Calculated properties

r²SCAN predicts that Sr2La2PtZnPb2 (P-4m2) has a mean atomic volume of 29.9 Å3/atom. r²SCAN gives PbAuLa (#186) a mean atomic volume of 27.3 Å3/atom. r²SCAN gives Ti2CuZn (Fm-3m) a mean atomic volume of 14.9 Å3/atom. Meep, on r2SCAN with the gap of HSE06 predicts that Ta2Bi4PbO11Te (#13) has a polarization extinction ratio (PER) of the wire grid at 248 nm of 53.7 dB and a wire-grid transmittance T at λ = 248 nm of 40 %.